First-principles data

formula  case  method  remark  Ru 3d5/2 binding energy (referenced to the Fermi level, calibrated to one measured line) [eV]  Ru 3d5/2 BE shift from the substrate signal [eV]
bare Ru(0001)  surface Ru atom (bonded to 9 Ru, and to S of the adsorbate; level with the adsorbate-free surface's top heavy atom; one of 2 alike) beside the adsorbed product of the step EtSH → SEt* + H* (EtSH dissociates at a bond to H), coverage 0.99 per nm²  RPBE ΔSCF on r2SCAN+rVV10 geometries  its lab check passed, but had no case like this; the product may have lower forms  279.73  -0.27